Ga-Zn-O in the amorphous phase (Ga:Zn at. ratio 5:1), Ga atom (bonded to 4 O; 3.96 Å from the defect) at interstitial H (charge -1; as H on metal; nearest metals Ga at 1.5 Å, Zn at 2.0 Å, Ga at 3.0 Å, Ga at 3.3 Å and Ga at 3.3 Å) by LAK on r²SCAN geometries (remark: such values missed their lab check; a learned potential made the glass; usually not the lowest form at this charge; includes a lasting rearrangement of the glass) => ⁷¹Ga quadrupolar coupling constant C_Q 16.3 MHz
amorphous oxide with a metal composition of In:Ga:Zn = 1:4:1, Ga atom (bonded to 4 O at 1.82 to 1.88 Å) (the lower in coupling of 2 such), sample 7, generated by quenching, no defect introduced by r²SCAN with semicore states (remark: such values missed their lab check; a learned potential made the glass; the sign means little, as η is near 1) => ⁷¹Ga quadrupolar coupling constant C_Q 15.8 MHz
amorphous In-Ga oxide (In:Ga = 1:2), Ga atom (bonded to 4 O; 3.58 Å from the defect) at an O vacancy (charge +2; the missing O was bonded to 1 In and 2 Ga; nearest metals Ga at 1.8 Å, In at 2.1 Å, Ga at 2.6 Å, Ga at 3.2 Å and In at 3.3 Å) by HSE06 on r²SCAN geometries (remark: such values missed their lab check; a learned potential made the glass; includes a lasting rearrangement of the glass) => ⁷¹Ga quadrupolar coupling constant C_Q 17.7 MHz
amorphous Ga-Zn oxide (Ga:Zn = 2:1), Ga atom (bonded to 4 O; 3.51 Å from the defect) at an O vacancy (charge +2; the missing O was bonded to 2 Ga and 1 Zn; nearest metals Ga at 1.8 Å, Zn at 2.3 Å, Ga at 2.4 Å, Ga at 3.1 Å and Ga at 3.1 Å) by HSE06 on r²SCAN geometries (remark: such values missed their lab check; a learned potential made the glass) => ⁷¹Ga quadrupolar coupling constant C_Q 27.9 MHz
In-Ga-O in the amorphous phase (In:Ga at. ratio 1:5), Ga atom (bonded to 4 O; to 5 O without the defect; 3.08 Å from the defect) at an O vacancy (charge +2; the missing O was bonded to 1 In and 2 Ga; nearest metals In at 2.3 Å, Ga at 2.5 Å, Ga at 2.9 Å, Ga at 3.1 Å and Ga at 3.3 Å) by HSE06 on r²SCAN geometries (remark: such values missed their lab check; a learned potential made the glass; includes a lasting rearrangement of the glass) => ⁷¹Ga quadrupolar coupling constant C_Q -24.1 MHz
amorphous In-Ga-Zn oxide (In:Ga:Zn = 1:3:6), Ga atom (bonded to 5 O at 1.85 to 2.05 Å), defect-free, quenched sample 5 by LAK on r²SCAN geometries (remark: such values missed their lab check; a learned potential made the glass) => ⁷¹Ga quadrupolar coupling constant C_Q -10.6 MHz
amorphous Ga-Zn oxide (Ga:Zn = 1:1), Ga atom (bonded to 4 O at 1.81 to 1.92 Å) (the 5th highest in coupling of 6 such), defect-free, quenched sample 3 by r²SCAN with semicore states (remark: such values missed their lab check; a learned potential made the glass) => ⁷¹Ga quadrupolar coupling constant C_Q -18.1 MHz